Calculated properties

[r²SCAN] Ta segregated at the Σ7 (321)[-111] symmetric tilt grain boundary in fcc Ir, Γ = 1/0.83 atoms/nm² (remark: only its sign was checked against measurements): solute-induced change in the work of separation per solute atom in the Rice-Wang model, lowest-energy site on either fracture surface (negative = embrittling) = -0.17 eV, Δ(2γ_int), solute at its most stable site on either fracture surface = -0.03 J/m²
[RPBE] Cu solute at the CSL-matched Ir(111)‖Ti(0001) interface, A = 1.02 nm² per solute, coincidence lattice of 16:13 surface meshes, azimuthal rotation 13.9°, Ti strained by 2.7% and 2.7% (remark: the same calculation in r2SCAN missed its lab check; an idealized interface, with no sites tried inside the Ti; the interface's composition is only metastable; a lower structure may exist; the conductor would break within itself first): ΔW_sep per solute atom (Rice-Wang), solute on the Ti fracture surface, negative for embrittlement = -0.12 eV
[r²SCAN] Ge at the Rh(111)/α-quartz SiO2(0001) coincidence interface with O-terminated SiO2, areal solute density 1/0.81 nm⁻², commensurate 13:4 surface cells, θ = 13.9°, ε(SiO2) = -1.5%, -1.5% (remark: this method missed its lab check; an idealized interface, with no sites tried inside the SiO2; may depend strongly on the coverage; the host has moments that may be an artifact; the fracture surfaces are metastable; the bare oxygen-rich face may have a lower form): ΔW_sep per solute atom (Rice-Wang), solute on the Rh fracture surface, negative for embrittlement = -1.03 eV, work of separation with solute minus that without, per area (solute on the Rh side of the fracture) = -0.20 J/m²
[PBEsol] Co substituting for Al at the coincidence interface of Al-terminated θ-CuAl2(001) with Ti(0001), A = 1.08 nm² per solute, coincidence lattice of 3:15 surface meshes, azimuthal rotation 15°, Ti strained by 0.1% and -3.6% (remark: the same calculation in r2SCAN missed its lab check; an idealized interface, with no sites tried inside the Ti; the partner has distorted; may depend strongly on the coverage; the interface was relaxed in a higher electronic state; the conductor would break within itself first; the fracture surfaces are metastable): change in Griffith work of interfacial separation per solute atom (Rice-Wang, negative if embrittling), solute on the CuAl2 fracture surface = 0.59 eV
[RPBE] Cl substituting for Ni at the Si-terminated NiSi2(111)/N-terminated TiN(111) coincidence interface, areal solute density 1/0.88 nm⁻², commensurate 7:12 surface cells, θ = 10.9°, ε(TiN) = -2.8%, -2.8% (remark: the same calculation in r2SCAN missed its lab check; an idealized interface, with no sites tried inside the TiN; the fracture surfaces are metastable; the conductor would break within itself first): change in Griffith work of interfacial separation per solute atom (Rice-Wang, negative if embrittling), solute on the NiSi2 fracture surface = -2.46 eV
[RPBE] Ga at the Cu(111)/TiN(111) coincidence interface with N-terminated TiN, areal solute density 1/0.66 nm⁻², commensurate 4:3 surface cells, θ = 30°, ε(TiN) = -2.4%, -2.4% (remark: the same calculation in r2SCAN missed its lab check; an idealized interface, with no sites tried inside the TiN): ΔW_sep per solute atom (Rice-Wang), solute on the Cu fracture surface, negative for embrittlement = -0.38 eV
[r²SCAN] Co substituting for Ti at the coincidence interface of C54 TiSi2(001) with Ta-terminated WC-type TaN(0001), solute density one per 1.38 nm², 7:19 coincidence cell, 4.2° rotation, TaN strained by -1.2% and -1.8%, cell setting with a shortest and c longest (remark: this method missed its lab check; an idealized interface, with no sites tried inside the TaN; may depend strongly on the coverage; the host has moments that may be an artifact; the fracture surfaces are metastable; the conductor would break within itself first): change in Griffith work of interfacial separation per solute atom (Rice-Wang, negative if embrittling), solute on the TiSi2 fracture surface = -0.27 eV, solute-induced change in the work of separation per unit area, with the solute left on the TiSi2 fracture surface = -0.03 J/m²
[RPBE] Ge segregated to the (21-31) twin boundary of hcp Ru, Γ = 1/0.93 atoms/nm² (remark: only its sign in r2SCAN was checked against measurements): solute-induced change in the work of separation per solute atom in the Rice-Wang model, lowest-energy site on either fracture surface (negative = embrittling) = -1.31 eV